Calculated properties

hydroxylated monoclinic HfO2(-111), with 2.3 terminal OH and 2.3 bridging OH per nm², then modified (OH replaced by Cl: 3.1 per nm²), recoil ejection of Cl from the surface, kick along the outward normal to the Cl atom, which has 2 Cl-Hf bonds to the surface and lies 0.28 Å below the highest atom, 1.31 nm² cell at 0 K, one trajectory after a recoil of 6.889 eV / r²SCAN molecular dynamics (remark: the fragment may still share charge with the slab where its flight was stopped) / force pulling the Cl back (at 80.75 fs) 0.46 eV/Å